DFT results

crystal, space group, measured, method, modulus of elasticity in shear [GPa], Young modulus [GPa]
Ba2SrAg3Cu3Si3Te12, "P1, no. 1", -, r²SCAN, 17, 44
TlBa6Ag3Te14, "P6_3/mcm, no. 193", -, r2SCAN+rVV10, 20, 50
LiMo4N5, R3m, -, r²SCAN, 136, 346
Pb2FeTaO6, "R3, no. 146", -, r2SCAN+U, 40, 107
BaMn2OTe2, "Imm2, no. 44", -, r²SCAN, 21, 54
MgCd4Te5, "I-4m2, no. 119", -, r2SCAN+rVV10, 13, 36
high-temperature GeS2, -, "GeS2 (amorphous): shear modulus 6.06 GPa (glass, listed for glass transition range), Young's modulus 20 GPa", r2SCAN+rVV10, 11, 27
PtVO4, "I4_1md, no. 109", -, r2SCAN+U, 107, 283
MnFeN2, "P-4m2, no. 115", -, r²SCAN, 52, 141
ZrSi2, "P4_2/nmc, no. 137", ZrSi2 (Cmcm): Young's modulus 262.82 GPa (293 K), r²SCAN, 101, 240
CsSi8H, "P2/m, no. 10", -, r²SCAN, 37, 90
LaGaN2, "Pbca, no. 61", -, r²SCAN, 27, 73